Simulation summary

We ran PET-OMat-S (machine-learned potential) on ordered Ge1.5Si0.5C (Cm) (remark: without LO-TO splitting) and found that its maximum zone-center phonon frequency (no LO-TO splitting) is 938 1/cm.
We ran PET-OMat-S (machine-learned potential) on NaBSe2 (I-42d) (remark: without LO-TO splitting) and found that its maximum zone-center phonon frequency (no LO-TO splitting) is 581 1/cm.
When Na5AuAs2 (R-3m) is calculated with r2SCAN meta-GGA (remark: without LO-TO splitting), the maximum zone-center phonon frequency (no LO-TO splitting) is 209 1/cm.
We ran SevenNet-0 (machine-learned potential) on LaSn2TaO6 (Fm-3m) (remark: without LO-TO splitting) and found that its maximum zone-center phonon frequency (no LO-TO splitting) is 801 1/cm.
We ran HISS on La2Ni2O7 (Fd-3m) (remark: without LO-TO splitting) and found that its maximum zone-center phonon frequency (no LO-TO splitting) is 623 1/cm.
When Y3Pt3Sn (Cmcm) is calculated with r2SCAN meta-GGA (remark: doubtful: it relaxed to a cell whose proportions differ from the given one's by over 8%; without LO-TO splitting), the maximum zone-center phonon frequency (no LO-TO splitting) is 180 1/cm.
We ran MACE-MPA-0 (machine-learned potential) on Cu2CdSiSe3Te (Cm) (remark: without LO-TO splitting) and found that its maximum zone-center phonon frequency (no LO-TO splitting) is 355 1/cm.
We ran PET-OMAD-S (machine-learned potential) on Sn4PbTe5 (I4/m) (remark: without LO-TO splitting) and found that its maximum zone-center phonon frequency (no LO-TO splitting) is 110 1/cm.
We ran MACE-MPA-0 (machine-learned potential) on ZnPtSn (F-43m) (remark: without LO-TO splitting) and found that its maximum zone-center phonon frequency (no LO-TO splitting) is 143 1/cm.
We ran DFT-LDA on CH4N2O (P21212) (at 2 GPa) (remark: without LO-TO splitting) and found that its maximum zone-center phonon frequency (no LO-TO splitting) is 3370 1/cm.
When Pb3Sc2O6 (I4/mmm) is calculated with SG4 (remark: without LO-TO splitting), the maximum zone-center phonon frequency (no LO-TO splitting) is 594 1/cm.
We ran MACE-MPA-0 (machine-learned potential) on LaPdAl (C2/m) (remark: without LO-TO splitting) and found that its maximum zone-center phonon frequency (no LO-TO splitting) is 278 1/cm.